1. Zn(C₂H₅)₂ on Zn-precovered Mo(110) (14.3 Zn/nm²), simulation cell of 1.12 nm² in the surface plane: rev-vdW-DF2 (remark: this method missed its lab check on clean surfaces; an adsorbed state may be short-lived; it may split as it lands) change in adsorbate binding energy from the clean surface (positive = weakened, negative = strengthened) 1.05 eV
2. RuCp2 adsorbed on Ru(0001) precovered with 1.3 (Cp) per nm², simulation cell of 1.59 nm² in the surface plane: r2SCAN+rVV10//rev-vdW-DF2 (remark: the same calculation in rev-vdW-DF2 missed its lab check on clean surfaces; it binds differently on the clean surface) change in adsorbate binding energy from the clean surface (positive = weakened, negative = strengthened) 0.58 eV
3. NH₂ on acac-precovered Rh(111) (1.3 acac/nm²), 1.57 nm² cell, acac: acetylacetonate: RPBE//rev-vdW-DF2 (remark: the same calculation in rev-vdW-DF2 missed its lab check on clean surfaces; the clean surface's cell may differ in width) change in adsorbate binding energy from the clean surface (positive = weakened, negative = strengthened) 0.03 eV